Simulation summary

At the rev-vdW-DF2//r2SCAN+rVV10 level, the ligand transfer O* + GeF4 → O-GeF3* + F*, which hands F to a top Si atom (originally bonded to 4 O) on amorphous SiO₂ with 1.4 free OH per nm² (1.45 nm² cell) (remark: not checked against measurements; one patch of a glass that a learned potential made; the site is in a strained three-membered ring; the surface is metastable, as it has a lower form) shows an adsorption energy before reaction (negative if bound) of -0.40 eV and a reaction energy (from the separated reactants to the product) of -1.73 eV.
At the DFT-PBEsol level, the band of the skeletal bend at CH bonded to two C and Ru (mixed with the antisymmetric Ru-C stretch of CH bonded to two C and Ru; 4 modes per cell) at the reacting site after the step RuCp2 → Ru(C5H5)* + C5H5* on (2×2)-O/Ru(0001), 0.25 ML in hcp hollow sites (1.0 nm² cell) (remark: such values missed their lab check in r2SCAN+rVV10; the product may have lower forms) shows a harmonic wavenumber (intensity-weighted mean) of 587 cm-1.
At the harmonic transition-state theory on rev-vdW-DF2 level, the reaction Al(CH3)2Cl* → Al(CH3)Cl* + CH3* on Al/Ni-terminated NiAl(110) precovered with 7.5 CH3 per nm² (0.94 nm² cell) (remark: this method missed its lab check on clean surfaces' barriers; the layer has a lower arrangement that the search missed; the barrier may be far too high, as the path may not begin at the reactant's lowest pose; the saddle has no imaginary mode on a rigid slab; the layer rearranges into a higher form than its reference, and a lower one may exist; may be too fast, as any rise to the separated fragments isn't counted) shows a log10 of the reaction probability per collision from the gas (300 °C, if the layer doesn't block it) of -12.1.
At the r2SCAN+rVV10 level, the (-111) surface of monoclinic ZrO₂, bare at first, then loaded with 10.5 HBr per nm² (1.33 nm² cell) (remark: a rebuilt layer, which a real surface needn't reach) shows a mean Bader charge (added H bonded to 1 O) of 0.63 e.
According to LAK on r2SCAN geometries, a Ga atom (bonded to 4 O at 1.82 to 1.89 Å) in amorphous indium-gallium oxide (1:2 In:Ga) (defect-free, quenched sample 7) (remark: such values missed their lab check; a learned potential made the glass) has a quadrupole coupling C_Q of ⁷¹Ga of -14.6 MHz.
According to binary-encounter-Bethe (BEB) theory on G0W0 levels//ωB97X-D3(BJ), gaseous VF (name: vanadium monofluoride) (remark: not checked against measurements) has a peak total electron-impact ionization cross section of 5.93 Å² and an electron energy at the peak of the ionization cross section of 88 eV.
At the DFT-r2SCAN level, an In atom (with a share of the trapped electrons; neighbours O at 2.08, 2.12, 2.17, 2.26 and 2.28 Å; nearest metal In at 2.71 Å; 2.68 Å from the defect) at interstitial H (charge -1; as a hydroxyl; nearest metals In at 2.4 Å, Ga at 2.6 Å, In at 2.6 Å, In at 2.7 Å and In at 2.8 Å) in amorphous In-Ga oxide (In:Ga = 3:1) (remark: a learned potential made the glass; it may ionize in a larger cell; metals trap two of the electrons, and in HSE06 such forms are almost never as stable as charge +1) shows a gain of s electrons in the atom's sphere (relative to the same atom without the defect) of 0.05.
At the r2SCAN ΔSCF level, an O atom (neighbours Ga at 1.83 Å (which has 4 O), Zn at 1.94 Å (4 O), Zn at 1.99 Å (4 O)) in amorphous gallium-zinc oxide (1:1 Ga:Zn) (defect-free, quenched sample 7) (remark: not checked against measurements; a learned potential made the glass) shows a core-level O 1s binding-energy shift (relative to its element's mean in the defect-free film) of -0.31 eV.
At the DFT (LDA) level, a 6-layer WS₂ film with AbA CaC AbA CaC AbA BcB layer stacking (sites lettered from the bottom, anions in capitals) (remark: not checked against measurements) shows a mean electrostatic potential at layer 2's atoms minus layer 1's (from the bottom) of 90.8 mV, a mean electrostatic potential at layer 3's atoms minus layer 2's (from the bottom) of -77.1 mV, a mean electrostatic potential at layer 4's atoms minus layer 3's (from the bottom) of 76.7 mV, a mean electrostatic potential at layer 5's atoms minus layer 4's (from the bottom) of -78.0 mV and a mean electrostatic potential at layer 6's atoms minus layer 5's (from the bottom) of -91.3 mV.
At the RPBE on r2SCAN geometries level, Rh impurity in Mo₃Si (space group Pm-3n) (rich limits set by the pure elements or spontaneous vacancies, ignoring other compounds) (remark: not checked against measurements) shows an equilibrium activation energy of diffusion as an interstitial, from its most stable site (Mo-rich) of 6.48 eV and an equilibrium activation energy of diffusion as an interstitial, from its most stable site (Si-rich) of 6.22 eV.
At the r2SCAN with semicore states level, an O atom (bonded to 3 In and 1 Zn at 2.10 to 2.18 Å) in amorphous indium-zinc oxide (5:1 In:Zn) (defect-free, quenched sample 7) (remark: such values missed their lab check; a learned potential made the glass) shows a quadrupole coupling C_Q of ¹⁷O of -2.31 MHz.
According to G0W0@ωB97X-D3(BJ)//ωB97X-D3(BJ), gaseous SiH2Ph (name: dihydrido(phenyl)silicon) (remark: not checked against measurements) has a binding energy of occupied level 7 (counted from the highest, with levels of like energy grouped) of 12.6 eV, a binding energy of occupied level 8 (counted from the highest, with levels of like energy grouped) of 12.8 eV, a binding energy of occupied level 9 (counted from the highest, with levels of like energy grouped) of 13.6 eV, a binding energy of occupied level 10 (counted from the highest, with levels of like energy grouped) of 14.6 eV, a binding energy of occupied level 11 (counted from the highest, with levels of like energy grouped) of 15.2 eV and a binding energy of occupied level 12 (counted from the highest, with levels of like energy grouped) of 15.5 eV.